orthorhombic TiNbRh₂Cu (space group Ama2) by DFT-HSE06 -> ΔE_f -0.46 eV/atom
trigonal TlNiInF₆ (space group P312) by DFT-PBEsol -> ΔE_f -2.03 eV/atom